Computed values

low-density amorphous InGaZnO₄ (4.75 g/cm³), O atom (bonded to 2 In and 1 Ga; 3.57 Å from the defect) at an O vacancy (charge 0; the missing O was bonded to 1 In, 1 Ga and 1 Zn; nearest metals In at 1.7 Å, Ga at 1.7 Å, Zn at 2.4 Å, Ga at 3.0 Å and Zn at 3.7 Å) by LAK on r2SCAN geometries (remark: such values missed their lab check; a learned potential made the glass) => ¹⁷O NMR quadrupolar coupling parameter C_Q 5.35 MHz